{"compound": "ordered Ga0.5Sc0.5N", "space_group": "P-3m1", "system": "on the lattice of GaAlN2", "method": "HSE06+D3", "calculated band gap [eV]": 3.4}